With DFT-HSE06, we obtain for CdZn2S2Se in P63mc a theoretical band gap of 2.4 eV.

Calculations on the Pt-Ni compound Pt7Ni2 in P-31m with PET-OMat-S (machine-learned potential) yield a bulk modulus of 225 GPa.

With DFT-HSE06, we obtain for S substituting for Te (site 4 of 5) in Sn3Ge4Se2Te5 in Cm (20% S) a lattice constant a of 7.791 Å, a lattice constant b of 4.185 Å, a lattice constant c of 24.05 Å, a mean distance from the doped site to its 6 nearest neighbours of 2.911 Å and a change in volume per atom of -2.929 %.

Calculations on a neutral vacant Zr site (next to 4 S and 2 Se) in a sheet of Zr3S2Se4 (27-atom cell, from the pure elements) with DFT-HSE06 (remark: doubtful: it includes the strain energy of another functional's geometry) yield a formation energy of 7.1 eV.

With DFT-PBEsol, we obtain for a neutral Y vacancy in LaYBi in P4/nmm (24-atom cell, from the pure elements) a formation energy of 0.8 eV.

Calculations on a Zn dopant on a Si site (site 4 of 4) in 8H-silicon carbide (12.5% Zn) with DFT-r2SCAN yield a lattice constant a of 3.072 Å, a lattice constant c of 20.71 Å, a mean distance from the doped site to its 4 nearest neighbours of 2.071 Å and a change in volume per atom of 2.490 %.

Calculations on the (1 0 0) surface plane of ordered Mg0.2Hg0.8S0.2Te0.8 in Imm2 (9.1 Å film) with DFT-PBEsol yield a surface energy of 0.2 J/m2.

With r2SCAN+rVV10, we obtain for a Ga dopant on a Pt site in pyrochlore bismuth platinate (1 in 8) a substitution energy of -3.2 eV.